Computed values

zinc-blende InP (F-43m), (110) surface, 10.5 Å film by HSE06@PBE → calculated smallest valence-to-conduction band gap at the same k-point 1.657 eV; vs observed: bulk InP (cubic (-43m), F-43m): band gap 1.35 eV
monoclinic NiPtO4 (C2/m, no. 12), sheet, 1 layer by vdW-DF-C09 → calculated smallest valence-to-conduction band gap at the same k-point 0.599 eV